Relaxed structures from a DFT study of an N vacancy near the interface of Al2SiO5 on GaN(0001)

They can include metastable forms and reference structures, such as a clean host or a free molecule. Learned potentials proposed many of the starting structures, and made any amorphous part.

A reaction's end (Al30Ga75H6N74O76Si15, charge +1), relaxed in HSE06:
276
Lattice="11.4785 0 0 -0.4415 11.47 0 0.5053 -0.5656 23.5528" pbc="T T T"
N 3.578 0.926 0.036
N 10.317 7.822 0.028
N 1.008 10.1 0.011
N 0.464 1.675 0.056
N 2.683 3.976 0.124
N 8.068 5.555 0.088
N 7.215 8.618 0.076
N 9.38 10.865 0.069
Ga 8.454 0.721 0.509
Ga 5.373 1.51 0.515
Ga 7.556 3.73 0.55
H 1.904 6.935 0.537
Ga 10.663 3.008 0.637
Ga 4.5 4.516 0.615
Ga 9.862 6.008 0.625
Ga 6.706 6.823 0.634
Ga 5.836 9.865 0.575
Ga 2.808 10.565 0.608
Ga 2.238 2.182 0.699
Ga 3.808 7.579 0.684
Ga 0.514 8.393 0.717
Ga 8.935 9.076 0.709
Ga -0.335 11.385 0.697
Ga 1.387 5.174 0.78
N 8.471 0.681 2.483
N 5.392 1.447 2.489
N 7.595 3.737 2.516
N 5.838 9.884 2.536
N 2.291 2.188 2.62
N 10.684 2.98 2.584
N 4.505 4.5 2.577
N 9.825 6.038 2.578
N 6.72 6.807 2.588
N 3.638 7.567 2.604
N 0.563 8.328 2.612
N 8.953 9.091 2.626
N 2.754 10.615 2.562
N -0.341 11.372 2.615
N 1.42 5.268 2.676
Ga 6.716 0.19 3.179
Ga 3.643 0.924 3.21
Ga 0.522 1.697 3.249
Ga 8.906 2.462 3.176
Ga 5.836 3.225 3.178
Ga 2.764 3.973 3.248
Ga 8.042 5.52 3.191
Ga 4.966 6.271 3.224
Ga 7.156 8.594 3.206
Ga 4.085 9.364 3.224
Ga 9.353 10.892 3.222
Ga 11.114 4.753 3.257
Ga 1.888 7.055 3.267
Ga 10.26 7.808 3.256
Ga 1.005 10.127 3.258
N 6.722 0.179 5.133
N 8.925 2.459 5.127
N 5.837 3.227 5.129
N 8.049 5.522 5.142
N 3.633 0.927 5.16
N 0.538 1.691 5.19
N 2.75 3.98 5.184
N 11.137 4.753 5.184
N 4.952 6.285 5.16
N 1.873 7.061 5.195
N 10.27 7.825 5.186
N 7.159 8.593 5.155
N 4.074 9.354 5.165
N 0.991 10.12 5.191
N 9.368 10.886 5.163
Ga 11.572 -0.092 5.835
Ga 8.486 0.686 5.793
Ga 5.396 1.452 5.784
Ga 2.31 2.198 5.824
Ga 10.685 2.966 5.798
Ga 7.602 3.733 5.771
Ga 4.519 4.501 5.796
Ga 1.432 5.265 5.808
Ga 9.813 6.034 5.793
Ga 6.718 6.8 5.781
Ga 3.648 7.568 5.816
Ga 0.557 8.341 5.84
Ga 8.925 9.099 5.801
Ga 5.837 9.866 5.802
Ga 2.757 10.62 5.837
N 8.5 0.684 7.738
N 5.388 1.458 7.724
N 10.699 2.969 7.739
N 7.606 3.729 7.718
N 4.509 4.507 7.736
N 1.437 5.271 7.745
N 9.831 6.036 7.724
N 6.711 6.796 7.722
N 8.932 9.091 7.746
N 5.829 9.865 7.749
N 11.569 -0.099 7.791
N 2.307 2.197 7.781
N 3.65 7.564 7.751
N 0.57 8.357 7.782
N 2.752 10.614 7.79
Ga 6.721 0.193 8.345
Ga 8.053 5.529 8.313
Ga 3.648 0.922 8.41
Ga 0.526 1.692 8.396
Ga 8.938 2.469 8.375
Ga 5.831 3.242 8.365
Ga 2.754 3.999 8.391
Ga 11.152 4.754 8.355
Ga 4.951 6.28 8.402
Ga 1.892 7.055 8.388
Ga 10.276 7.822 8.364
Ga 7.158 8.577 8.366
Ga 4.072 9.328 8.439
Ga 9.351 10.864 8.422
Ga 0.994 10.138 8.472
N 8.076 5.542 10.233
N 6.718 0.221 10.264
N 8.954 2.486 10.33
N 5.825 3.26 10.305
N 11.166 4.748 10.298
N 1.899 7.05 10.313
N 10.314 7.807 10.295
N 7.146 8.564 10.3
N 3.652 0.921 10.368
N 0.512 1.689 10.354
N 2.741 4.001 10.353
N 4.945 6.257 10.353
N 4.068 9.3 10.394
N 9.313 10.851 10.395
N 0.986 10.173 10.476
Ga 9.833 6.034 10.847
Ga 5.417 1.462 10.934
Ga 2.297 2.2 10.877
Ga 7.606 3.789 10.856
Ga 1.43 5.296 10.939
Ga 6.724 6.773 10.887
Ga 0.588 8.324 10.928
Ga 5.85 9.88 10.896
Ga 11.489 -0.069 11.032
Ga 8.446 0.709 10.954
Ga 10.705 3 10.969
Ga 4.505 4.503 11.019
Ga 8.915 9.012 10.996
Ga 3.64 7.513 11.103
Ga 2.817 10.607 11.111
H 9.035 8.629 12.475
O 6.008 10.338 12.606
O 2.263 2.058 12.741
O 7.585 3.824 12.703
O 9.789 5.654 12.686
O 6.85 6.402 12.671
O 0.997 8.222 12.727
O 8.36 1.079 12.817
O 5.482 1.811 12.795
O 1.163 5.463 12.829
O 11.094 0.365 12.876
O 11.123 3.148 12.869
O 4.178 4.152 12.88
O 3.57 7.054 12.878
O 3.301 10.619 12.886
Al 7.138 2.256 13.415
Al 0.628 1.758 13.49
Al 11.135 4.822 13.471
Al 8.196 5.431 13.499
Al 3.893 2.242 13.567
Al 2.147 6.639 13.754
Al 9.522 0.179 13.862
O 8.167 10.084 13.974
Si 6.484 10.073 14.08
Si 0.589 8.836 14.163
Al 6.374 7.055 14.271
Si 4.3 4.771 14.401
Si 2.89 10.861 14.404
O 10.529 8.896 14.45
O 1.389 10.197 14.468
O 8.148 7.05 14.592
O 5.96 8.655 14.616
O 3.503 0.969 14.742
O 5.547 5.632 14.822
Al 8.869 8.638 14.819
O 8.723 4.516 14.903
O 2.909 5.416 15.028
O 1.174 7.531 15.029
O 0.803 1.653 15.145
O 7.179 2.397 15.088
O 4.176 3.253 15.087
O 6.54 -0.295 15.159
O 11.166 5.256 15.236
O 9.708 0.753 15.439
O 3.604 10.317 15.83
Si 9.751 4.782 16.039
Al 0.099 6.766 16.368
O 8.63 9.228 16.393
Al 1.147 1.003 16.641
Al 3.838 2.252 16.59
Si 6.755 2.439 16.581
Al 5.244 11.028 16.643
O 5.432 1.458 16.831
Al 2.593 4.813 16.8
O 10.03 3.424 16.912
O 0.81 10.716 16.904
Al 9.497 1.247 17.015
O 1.521 3.428 16.965
O 9.733 6.141 16.972
O 6.55 3.872 17.228
O 2.788 1.038 17.333
O 1.518 6.151 17.253
O 11.234 8.201 17.303
Al 2.697 10.69 17.373
O 7.834 1.637 17.569
O 3.915 3.82 17.621
O 4.046 6.788 17.562
Al 11.549 3.248 17.815
O 6.777 6.797 17.816
Si 8.176 9.676 17.815
O 6.564 10.105 17.769
O 11.259 1.4 17.916
Si 0.444 9.475 17.902
O 2.073 9.082 18.079
O 9.391 -0.305 18.215
Al 2.499 7.347 18.154
O 4.255 10.796 18.2
Al 8.488 6.755 18.261
Si 5.355 6.949 18.524
Al 5.444 4.079 18.552
O 8.525 8.463 18.823
Al 5.469 10.09 19.236
O 11.288 10.182 19.179
Al 10.767 0.113 19.257
O 11.278 4.074 19.305
O 8.837 5.356 19.331
Al 7.492 1.76 19.403
O 5.039 8.326 19.374
O 5.286 5.592 19.528
O 9.101 2.584 19.561
O 6.136 2.841 19.643
O 2.104 6.87 19.722
Si 9.711 4.124 19.775
O 7.078 0.086 19.956
O 10.68 0.899 20.894
O 5.312 10.081 21.122
Si 2.406 6.459 21.189
O 1.728 -0.366 21.332
O 1.399 2.623 21.331
O 11.521 5.991 21.255
O 2.904 9.044 21.252
O 7.582 1.949 21.372
O 4.554 2.73 21.433
O 10.049 3.809 21.395
O 2.245 4.843 21.424
O 9.32 7.383 21.351
O 6.306 7.498 21.402
O 0.191 8.664 21.413
O 7.99 9.884 21.366
Al 9.386 2.127 21.521
Si 6.195 2.966 21.512
Al 0.4 4.281 21.549
O 6.677 4.501 21.506
Al 5.626 5.877 21.49
Al 4.592 8.454 21.478
Si 6.721 10.848 21.495
O 3.99 6.688 21.557
Al 0.828 1.022 21.746
Al 7.867 8.177 21.734
Al 2.996 3.298 21.827
Si 10.835 7.319 21.794
Si 1.504 9.572 21.765
H 1.792 7.132 22.337
H 4.029 0.358 22.571
H 8.543 5.001 22.622
H 9.883 10.228 22.604
N 7.16 -0.329 23.281
N 9.447 1.924 23.429
N 6.287 2.707 23.43
N 11.703 4.213 23.528
N 5.463 5.711 23.546
N 4.595 8.734 23.498

A reaction's end (Al30Ga75H6N74O76Si15, charge +1), relaxed in HSE06:
276
Lattice="11.4785 0 0 -0.4415 11.47 0 0.5053 -0.5656 23.5528" pbc="T T T"
N 3.579 0.925 0.037
N 10.319 7.822 0.029
N 1.01 10.099 0.012
N 0.465 1.675 0.056
N 2.685 3.976 0.125
N 8.069 5.554 0.089
N 7.216 8.617 0.077
N 9.382 10.864 0.07
Ga 8.455 0.72 0.509
Ga 5.375 1.509 0.516
H 1.904 6.935 0.536
Ga 10.665 3.007 0.638
Ga 7.558 3.729 0.551
Ga 4.502 4.515 0.616
Ga 9.863 6.007 0.627
Ga 6.707 6.823 0.635
Ga 5.838 9.865 0.576
Ga 2.809 10.564 0.609
Ga 2.24 2.182 0.7
Ga 3.809 7.578 0.685
Ga 0.516 8.392 0.718
Ga 8.937 9.076 0.71
Ga -0.334 11.385 0.698
Ga 1.389 5.174 0.781
N 8.473 0.68 2.484
N 5.394 1.446 2.49
N 7.596 3.737 2.517
N 5.84 9.883 2.537
N 2.292 2.188 2.621
N 10.686 2.979 2.585
N 4.507 4.499 2.578
N 9.827 6.037 2.579
N 6.722 6.806 2.589
N 3.64 7.567 2.605
N 0.565 8.328 2.614
N 8.955 9.09 2.627
N 2.756 10.614 2.563
N -0.339 11.371 2.617
N 1.421 5.268 2.677
Ga 6.717 0.189 3.18
Ga 3.645 0.924 3.211
Ga 8.907 2.462 3.177
Ga 5.837 3.225 3.179
Ga 2.766 3.972 3.249
Ga 8.044 5.519 3.192
Ga 4.967 6.271 3.225
Ga 7.158 8.594 3.208
Ga 4.086 9.364 3.225
Ga 9.355 10.891 3.223
Ga 0.524 1.697 3.251
Ga 11.116 4.752 3.258
Ga 1.889 7.054 3.268
Ga 10.262 7.807 3.257
Ga 1.007 10.126 3.259
N 6.724 0.179 5.134
N 8.927 2.459 5.128
N 5.839 3.227 5.13
N 8.051 5.521 5.143
N 3.635 0.927 5.161
N 0.539 1.69 5.191
N 2.752 3.979 5.185
N 11.139 4.752 5.185
N 4.954 6.285 5.161
N 1.874 7.061 5.196
N 10.272 7.825 5.188
N 7.161 8.592 5.156
N 4.076 9.353 5.166
N 0.993 10.12 5.192
N 9.37 10.886 5.164
Ga 11.574 -0.092 5.836
Ga 8.488 0.686 5.795
Ga 5.398 1.451 5.785
Ga 2.311 2.198 5.825
Ga 10.687 2.966 5.799
Ga 7.604 3.732 5.773
Ga 4.521 4.501 5.797
Ga 1.434 5.265 5.809
Ga 9.815 6.033 5.794
Ga 6.719 6.8 5.782
Ga 3.65 7.567 5.817
Ga 0.558 8.341 5.841
Ga 8.927 9.099 5.802
Ga 5.838 9.866 5.803
Ga 2.759 10.62 5.838
N 8.502 0.683 7.739
N 5.39 1.458 7.725
N 10.7 2.969 7.74
N 7.608 3.729 7.719
N 4.51 4.506 7.738
N 1.439 5.271 7.746
N 9.833 6.036 7.725
N 6.713 6.795 7.723
N 8.934 9.091 7.747
N 5.83 9.864 7.75
N 11.57 -0.099 7.793
N 2.308 2.197 7.782
N 3.651 7.564 7.752
N 0.572 8.357 7.783
N 2.754 10.614 7.791
Ga 6.723 0.193 8.346
Ga 8.055 5.528 8.314
Ga 3.65 0.922 8.411
Ga 0.528 1.692 8.397
Ga 8.94 2.469 8.376
Ga 5.832 3.241 8.366
Ga 2.756 3.999 8.392
Ga 11.153 4.754 8.357
Ga 4.952 6.279 8.403
Ga 1.894 7.055 8.39
Ga 10.278 7.821 8.366
Ga 7.16 8.577 8.367
Ga 4.073 9.327 8.44
Ga 9.352 10.864 8.423
Ga 0.996 10.138 8.473
N 8.078 5.541 10.234
N 6.72 0.22 10.265
N 8.955 2.485 10.331
N 5.827 3.259 10.306
N 11.168 4.748 10.3
N 1.901 7.05 10.315
N 10.316 7.806 10.297
N 7.147 8.564 10.301
N 3.653 0.921 10.369
N 0.513 1.688 10.354
N 2.743 4 10.354
N 4.947 6.257 10.354
N 4.07 9.3 10.396
N 9.314 10.85 10.396
N 0.988 10.173 10.477
Ga 9.835 6.034 10.848
Ga 5.418 1.462 10.935
Ga 2.299 2.2 10.878
Ga 7.607 3.789 10.857
Ga 1.431 5.296 10.94
Ga 6.726 6.773 10.888
Ga 0.59 8.323 10.93
Ga 5.851 9.88 10.897
Ga 11.491 -0.07 11.033
Ga 8.448 0.709 10.955
Ga 10.707 2.999 10.969
Ga 4.507 4.503 11.02
Ga 8.916 9.011 10.998
Ga 3.642 7.513 11.104
Ga 2.819 10.608 11.112
H 9.035 8.627 12.476
O 6.009 10.337 12.607
O 2.265 2.059 12.742
O 7.587 3.823 12.703
O 9.791 5.654 12.687
O 6.852 6.402 12.672
O 1.001 8.222 12.729
O 8.362 1.079 12.818
O 5.484 1.811 12.796
O 1.165 5.462 12.83
O 11.096 0.365 12.877
O 11.124 3.147 12.87
O 4.179 4.153 12.88
O 3.571 7.055 12.879
O 3.303 10.626 12.887
Al 7.14 2.256 13.416
Al 0.629 1.758 13.491
Al 11.137 4.821 13.471
Al 8.198 5.431 13.5
Al 3.895 2.243 13.568
Al 2.148 6.64 13.754
Al 9.524 0.179 13.863
O 8.169 10.084 13.974
Si 6.486 10.072 14.08
Si 0.591 8.838 14.164
Al 6.376 7.056 14.271
Si 4.301 4.773 14.402
O 10.531 8.9 14.449
Si 2.892 10.864 14.406
O 1.392 10.198 14.469
O 8.151 7.05 14.593
O 5.962 8.655 14.617
O 3.504 0.972 14.746
O 5.549 5.633 14.823
Al 8.871 8.638 14.819
O 8.725 4.515 14.904
O 2.911 5.417 15.029
O 1.175 7.532 15.03
O 0.804 1.652 15.146
O 7.181 2.396 15.089
O 4.179 3.255 15.087
O 6.542 -0.295 15.16
O 11.168 5.255 15.237
O 9.71 0.752 15.44
O 3.606 10.318 15.831
Si 9.752 4.781 16.04
Al 0.101 6.765 16.369
O 8.633 9.227 16.393
Al 1.148 1 16.641
Al 3.838 2.249 16.587
Si 6.756 2.438 16.582
Al 5.246 11.027 16.644
O 5.434 1.457 16.831
Al 2.596 4.812 16.8
O 10.032 3.422 16.912
O 0.812 10.714 16.904
Al 9.499 1.248 17.015
O 1.522 3.429 16.964
O 9.735 6.14 16.974
O 6.552 3.872 17.23
O 2.788 1.037 17.334
O 1.52 6.151 17.253
O 11.235 8.2 17.304
Al 2.699 10.689 17.374
O 7.835 1.636 17.57
O 3.916 3.818 17.621
O 4.047 6.786 17.563
Al 11.551 3.247 17.814
O 6.779 6.796 17.817
Si 8.178 9.676 17.815
O 6.566 10.104 17.769
O 11.261 1.399 17.916
Si 0.445 9.474 17.902
O 2.074 9.081 18.079
O 9.392 -0.306 18.215
Al 2.501 7.346 18.155
O 4.257 10.795 18.2
Al 8.49 6.754 18.262
Si 5.356 6.947 18.526
Al 5.445 4.077 18.552
O 8.526 8.462 18.823
Al 5.471 10.088 19.237
O 11.291 10.181 19.179
Al 10.769 0.112 19.257
O 11.28 4.073 19.305
O 8.838 5.354 19.332
Al 7.493 1.759 19.403
O 5.04 8.325 19.375
O 5.287 5.59 19.529
O 9.102 2.583 19.562
O 6.137 2.84 19.644
O 2.105 6.87 19.722
Si 9.713 4.123 19.775
O 7.08 0.085 19.956
O 10.682 0.898 20.895
O 5.314 10.081 21.122
Si 2.408 6.459 21.189
O 1.729 -0.367 21.333
O 1.401 2.623 21.333
O 11.523 5.99 21.256
O 2.905 9.043 21.252
O 7.584 1.947 21.373
O 4.555 2.728 21.434
O 10.051 3.807 21.395
O 2.246 4.842 21.424
O 9.321 7.383 21.352
O 6.308 7.497 21.403
O 0.193 8.663 21.415
O 7.992 9.883 21.366
Al 9.387 2.125 21.522
Si 6.196 2.965 21.513
O 6.678 4.5 21.507
Al 5.628 5.876 21.491
Al 4.594 8.453 21.478
Si 6.722 10.847 21.496
Al 0.401 4.281 21.551
O 3.992 6.687 21.558
Al 0.83 1.021 21.747
Al 7.868 8.177 21.735
Al 2.997 3.298 21.828
Si 10.836 7.318 21.795
Si 1.506 9.571 21.766
H 1.794 7.13 22.337
H 4.031 0.357 22.572
H 8.545 5 22.623
H 9.885 10.227 22.606
N 7.162 -0.33 23.282
N 9.449 1.923 23.429
N 6.289 2.706 23.431
N 11.705 4.212 23.53
N 5.465 5.71 23.547
N 4.597 8.733 23.498
